DFT results

Tl2Ba2CuO6 (I4/mmm) was studied in DFT-r2SCAN, where its energy above competing phases equals 0 meV/atom.
Within r2SCAN+rVV10, AlAsO4 (I-4) is found to have a magnetic moment of 0.00 μB/atom.
Within an independent-particle absorption spectrum (r2SCAN, shifted to HSE06's gap), Mg2CdMoO6 (R3) (gap: HSE06, wavelength: 589, thickness: 500) is found to have a Abbe number of 12.0.
Within DFT-r2SCAN, Li2PdNbO2 (P-6m2) is found to have a formation energy of -1.75 eV/atom.